Relaxed structures from a DFT study of MoCl5 adsorbed on bare hexagonal La2O3(0001)

They can include metastable forms and reference structures, such as a clean host or a free molecule. Learned potentials proposed many of the starting structures, and made any amorphous part.

A slab (Cl5La36MoO54, net moment 1 μB), relaxed in r2SCAN+rVV10 with the first 45 atoms held:
96
Lattice="11.7859 0 0 -5.893 10.2069 0 0 0 31" pbc="T T F"
O 1.963 1.134 5
O 5.891 1.134 5
O 9.82 1.134 5
O -0.001 4.536 5
O 3.927 4.536 5
O 7.856 4.536 5
O -1.966 7.938 5
O 1.963 7.938 5
O 5.891 7.938 5
La -0.001 2.267 5.603
La 3.928 2.267 5.603
La 7.856 2.267 5.603
La -1.965 5.67 5.603
La 1.963 5.67 5.603
La 5.892 5.67 5.603
La -3.93 9.072 5.603
La -0.001 9.072 5.603
La 3.928 9.072 5.603
O 3.926 0 7.106
O 7.855 0 7.106
O 11.784 0 7.106
O 1.962 3.402 7.106
O 5.891 3.402 7.106
O 9.819 3.402 7.106
O -0.002 6.805 7.106
O 3.926 6.805 7.106
O 7.855 6.805 7.106
La 1.96 1.131 8.585
La 5.888 1.131 8.585
La 9.817 1.131 8.585
La -0.005 4.533 8.585
La 3.924 4.533 8.585
La 7.853 4.533 8.585
La -1.969 7.936 8.585
La 1.96 7.936 8.585
La 5.888 7.936 8.585
O -0.004 2.265 9.241
O 3.924 2.265 9.241
O 7.853 2.265 9.241
O -1.968 5.668 9.241
O 1.96 5.668 9.241
O 5.889 5.668 9.241
O -3.933 9.07 9.241
O -0.004 9.07 9.241
O 3.924 9.07 9.241
O 7.853 4.567 10.947
O -0.03 4.54 11.024
O 3.95 4.541 11.023
O -1.939 7.914 10.999
O 5.859 7.914 10.998
O 5.827 1.101 11.096
O 9.879 1.101 11.096
O 1.96 1.154 11.133
O 1.96 7.966 11.061
La 1.96 5.651 11.646
La 0.005 2.321 11.745
La 3.915 2.322 11.745
La 7.853 2.296 11.697
La -2.006 5.649 11.672
La 5.926 5.649 11.672
La -3.933 9.019 11.71
La -0.027 9.054 11.677
La 3.947 9.054 11.678
O 1.961 3.621 13.007
O 6.096 3.476 13.066
O 9.609 3.477 13.066
O 7.853 0.067 13.229
O -0.034 6.784 13.222
O 3.954 6.783 13.221
O -3.933 6.862 13.236
O -5.692 9.878 13.329
O -2.175 9.879 13.33
La 1.961 1.086 14.62
O -0.014 2.281 14.572
O 3.934 2.282 14.575
La 0.021 4.587 14.583
La 3.899 4.588 14.584
La 5.943 1.061 14.706
La 9.763 1.06 14.707
La 7.853 4.474 14.684
La -1.847 7.831 14.713
La 5.768 7.831 14.713
La 1.96 7.889 14.652
O -1.939 5.583 15.227
O 5.859 5.583 15.227
O 0.061 9.022 15.228
O 3.859 9.021 15.228
O 1.96 5.646 15.311
O 7.853 2.201 15.364
O -3.934 8.929 15.807
Cl 0.232 0.618 17.146
Cl 3.684 0.619 17.145
Mo -3.933 9.077 17.596
Cl -2.244 7.509 17.896
Cl 6.166 7.507 17.897
Cl -3.934 9.867 19.74

A slab (Cl5La36MoO54, net moment 1 μB), relaxed in r2SCAN+rVV10 with the first 45 atoms held:
96
Lattice="11.7859 0 0 -5.893 10.2069 0 0 0 31" pbc="T T F"
O 1.963 1.134 5
O 5.891 1.134 5
O 9.82 1.134 5
O -0.001 4.536 5
O 3.927 4.536 5
O 7.856 4.536 5
O -1.966 7.938 5
O 1.963 7.938 5
O 5.891 7.938 5
La -0.001 2.267 5.603
La 3.928 2.267 5.603
La 7.856 2.267 5.603
La -1.965 5.67 5.603
La 1.963 5.67 5.603
La 5.892 5.67 5.603
La -3.93 9.072 5.603
La -0.001 9.072 5.603
La 3.928 9.072 5.603
O 3.926 0 7.106
O 7.855 0 7.106
O 11.784 0 7.106
O 1.962 3.402 7.106
O 5.891 3.402 7.106
O 9.819 3.402 7.106
O -0.002 6.805 7.106
O 3.926 6.805 7.106
O 7.855 6.805 7.106
La 1.96 1.131 8.585
La 5.888 1.131 8.585
La 9.817 1.131 8.585
La -0.005 4.533 8.585
La 3.924 4.533 8.585
La 7.853 4.533 8.585
La -1.969 7.936 8.585
La 1.96 7.936 8.585
La 5.888 7.936 8.585
O -0.004 2.265 9.241
O 3.924 2.265 9.241
O 7.853 2.265 9.241
O -1.968 5.668 9.241
O 1.96 5.668 9.241
O 5.889 5.668 9.241
O -3.933 9.07 9.241
O -0.004 9.07 9.241
O 3.924 9.07 9.241
O 7.883 4.517 10.949
O 5.907 1.149 11.023
O 9.785 1.116 10.999
O -0.009 4.57 10.998
O -1.975 7.91 11.024
O 1.98 1.12 11.129
O 3.869 4.494 11.091
O 1.986 7.922 11.06
O 5.893 8.004 11.096
La -0.019 9.079 11.646
La 3.967 2.23 11.744
La -0.047 2.291 11.709
La 7.855 2.306 11.672
La -2.003 5.645 11.672
La 1.937 5.656 11.676
La 5.914 5.652 11.697
La -3.881 9.052 11.743
La 3.921 9.097 11.677
O -1.783 10.094 13.006
O 6.057 3.539 13.066
O 7.811 6.588 13.068
O 7.852 0.033 13.219
O -1.913 3.365 13.235
O -0.03 6.784 13.22
O 3.982 6.759 13.227
O -0.175 0.338 13.329
O 1.582 3.388 13.327
La 5.923 1.082 14.583
La 1.922 1.151 14.623
O 3.944 2.263 14.584
La -1.909 7.932 14.581
O -3.921 9.052 14.591
La 9.667 1.078 14.709
La 3.889 4.614 14.707
La 7.801 4.562 14.682
La -0.033 4.69 14.711
La 5.804 7.921 14.704
La 1.92 7.957 14.65
O 7.766 2.281 15.224
O -2.027 5.734 15.22
O 1.95 5.748 15.233
O 3.852 9.036 15.218
O -0.022 9.08 15.308
O 5.833 5.698 15.365
O -0.124 2.333 15.806
Cl 2.376 2.882 17.152
Cl -5.247 10.098 17.154
Mo -0.003 2.26 17.596
Cl 9.58 1.582 17.89
Cl -0.522 4.505 17.89
Cl 0.678 1.872 19.742

A slab (Cl5La36MoO54, net moment 1 μB), relaxed in r2SCAN+rVV10 with the first 45 atoms held:
96
Lattice="11.7859 0 0 -5.893 10.2069 0 0 0 31" pbc="T T F"
O 1.963 1.134 5
O 5.891 1.134 5
O 9.82 1.134 5
O -0.001 4.536 5
O 3.927 4.536 5
O 7.856 4.536 5
O -1.966 7.938 5
O 1.963 7.938 5
O 5.891 7.938 5
La -0.001 2.267 5.603
La 3.928 2.267 5.603
La 7.856 2.267 5.603
La -1.965 5.67 5.603
La 1.963 5.67 5.603
La 5.892 5.67 5.603
La -3.93 9.072 5.603
La -0.001 9.072 5.603
La 3.928 9.072 5.603
O 3.926 0 7.106
O 7.855 0 7.106
O 11.784 0 7.106
O 1.962 3.402 7.106
O 5.891 3.402 7.106
O 9.819 3.402 7.106
O -0.002 6.805 7.106
O 3.926 6.805 7.106
O 7.855 6.805 7.106
La 1.96 1.131 8.585
La 5.888 1.131 8.585
La 9.817 1.131 8.585
La -0.005 4.533 8.585
La 3.924 4.533 8.585
La 7.853 4.533 8.585
La -1.969 7.936 8.585
La 1.96 7.936 8.585
La 5.888 7.936 8.585
O -0.004 2.265 9.241
O 3.924 2.265 9.241
O 7.853 2.265 9.241
O -1.968 5.668 9.241
O 1.96 5.668 9.241
O 5.889 5.668 9.241
O -3.933 9.07 9.241
O -0.004 9.07 9.241
O 3.924 9.07 9.241
O 3.896 4.515 10.948
O 1.996 1.118 10.999
O 5.868 1.151 11.024
O -0.002 4.569 10.999
O 1.967 7.911 11.024
O 9.798 1.119 11.133
O 7.911 4.496 11.097
O -1.994 7.919 11.061
O 5.882 8.004 11.093
La 0.01 9.078 11.646
La 7.809 2.229 11.743
La 0.041 2.289 11.709
La 3.923 2.307 11.673
La 1.995 5.645 11.671
La -1.943 5.657 11.677
La 5.862 5.653 11.697
La 3.872 9.05 11.745
La -3.932 9.097 11.677
O 1.765 10.099 13.007
O 5.726 3.543 13.068
O 3.959 6.58 13.066
O 3.922 0.026 13.224
O 1.903 3.376 13.236
O 0.031 6.785 13.22
O 7.785 6.776 13.23
O 0.184 0.331 13.327
O -1.584 3.373 13.33
La 5.856 1.08 14.583
La 9.855 1.157 14.619
O 7.833 2.264 14.59
La 1.901 7.931 14.583
O 3.916 9.055 14.567
La 2.111 1.075 14.714
La 3.974 4.565 14.683
La 7.882 4.614 14.705
La 0.028 4.69 14.709
La 5.98 7.927 14.708
La -1.929 7.96 14.653
O 4.012 2.282 15.219
O -1.961 5.745 15.216
O 2.018 5.737 15.23
O -3.856 9.037 15.241
O 0.015 9.08 15.312
O 5.944 5.7 15.366
O 0.114 2.333 15.806
Cl 5.226 10.1 17.148
Cl 9.397 2.884 17.156
Mo -0.014 2.264 17.596
Cl 2.192 1.591 17.89
Cl 0.497 4.511 17.893
Cl -0.682 1.862 19.745

A slab (Cl5La36MoO54, net moment 1 μB), relaxed in r2SCAN+rVV10 with the first 45 atoms held:
96
Lattice="11.7859 0 0 -5.893 10.2069 0 0 0 31" pbc="T T F"
O 1.963 1.134 5
O 5.891 1.134 5
O 9.82 1.134 5
O -0.001 4.536 5
O 3.927 4.536 5
O 7.856 4.536 5
O -1.966 7.938 5
O 1.963 7.938 5
O 5.891 7.938 5
La -0.001 2.267 5.603
La 3.928 2.267 5.603
La 7.856 2.267 5.603
La -1.965 5.67 5.603
La 1.963 5.67 5.603
La 5.892 5.67 5.603
La -3.93 9.072 5.603
La -0.001 9.072 5.603
La 3.928 9.072 5.603
O 3.926 0 7.106
O 7.855 0 7.106
O 11.784 0 7.106
O 1.962 3.402 7.106
O 5.891 3.402 7.106
O 9.819 3.402 7.106
O -0.002 6.805 7.106
O 3.926 6.805 7.106
O 7.855 6.805 7.106
La 1.96 1.131 8.585
La 5.888 1.131 8.585
La 9.817 1.131 8.585
La -0.005 4.533 8.585
La 3.924 4.533 8.585
La 7.853 4.533 8.585
La -1.969 7.936 8.585
La 1.96 7.936 8.585
La 5.888 7.936 8.585
O -0.004 2.265 9.241
O 3.924 2.265 9.241
O 7.853 2.265 9.241
O -1.968 5.668 9.241
O 1.96 5.668 9.241
O 5.889 5.668 9.241
O -3.933 9.07 9.241
O -0.004 9.07 9.241
O 3.924 9.07 9.241
O 5.889 7.97 10.949
O 1.99 1.108 10.999
O 9.787 1.111 10.999
O -1.995 7.944 11.024
O 1.985 7.942 11.024
O 5.89 1.161 11.06
O 3.862 4.505 11.093
O 7.914 4.503 11.095
O -0.004 4.556 11.13
La -0.004 9.054 11.646
La -0.003 2.215 11.709
La 7.875 2.249 11.677
La 3.902 2.251 11.677
La -1.959 5.723 11.743
La 1.95 5.722 11.744
La 5.888 5.697 11.697
La -3.97 9.051 11.673
La 3.961 9.051 11.672
O -0.009 7.022 13.007
O 4.133 6.878 13.067
O 7.648 6.87 13.068
O -0.009 0.061 13.234
O 5.881 3.471 13.228
O -1.995 10.191 13.221
O 1.991 10.185 13.22
O -1.757 3.081 13.329
O 1.761 3.075 13.327
La -0.007 4.488 14.623
O -1.977 5.686 14.593
O 1.967 5.684 14.576
La -1.941 7.989 14.582
La 1.934 7.99 14.582
La 2.083 1.028 14.711
La 9.697 1.026 14.709
La 5.888 1.086 14.651
La 3.977 4.462 14.708
La 7.798 4.468 14.705
La 5.887 7.876 14.682
O 3.99 2.217 15.234
O 7.789 2.22 15.22
O -3.904 8.985 15.217
O 3.894 8.986 15.226
O -0.003 9.05 15.31
O 5.887 5.604 15.366
O -0.002 2.127 15.806
Cl -1.733 4.013 17.156
Cl 1.718 4.023 17.151
Mo -0.004 2.269 17.596
Cl 1.688 0.701 17.887
Cl 10.098 0.696 17.892
Cl 0.001 3.048 19.745
